DFT results

## Li2PtSb (F-43m)
RPBE results
density of states within about 0.4 eV of the Fermi energy: 0.299 states/eV per atom

## InAlS3 (R3c), Sn substituting for In, 1 in 6
GGA-PBEsol results
remark: doubtful
cell spin magnetic moment: 0.250 μB
largest local magnetic moment (spin contribution): 0.047 μB

## Zn2SeTe (R3m), (11-20) surface, 6.2 Å film
r2SCAN meta-GGA results
CBM depth below vacuum: 3.6 eV

## (111) vacancy-ordered double perovskite Cs2SnCl6 surface, d_slab = 11.9 Å
r2SCAN meta-GGA results
mean nearest-neighbor separation: 2.720 Å
film thickness t from the outermost nuclear positions: 8.895 Å
min. internuclear distance: 2.446 Å

## beta-Ge3N4, C_{N} center (site 1 of 2), 1/16 substitution
GGA-PBEsol results
length of lattice vector a: 8.152 Å
unit-cell parameter c: 3.091 Å
average of the 3 shortest interatomic distances from the doping site: 1.908 Å
ΔV_atom/V_atom: 1.217 %

## (100) PtBi2 surface (I4/mmm), d_slab = 8.5 Å
DFT-LDA results
computed band gap: 0.0 eV
experiment: bulk PtBi2 (phase not stated): band gap 0 eV (a metal, no gap)

## (100) Fe2Ni surface (C2/m), d_slab = 6.1 Å
GGA-PBE results
magnetization M: 2.0 μ_B/atom

## ordered In2Te2.5S0.5 (Cm), H_{i}^{×} center, 30-site supercell, all Δμ = 0 relative to the elemental phases
r2SCAN meta-GGA results
remark: doubtful
E_form: 0.5 eV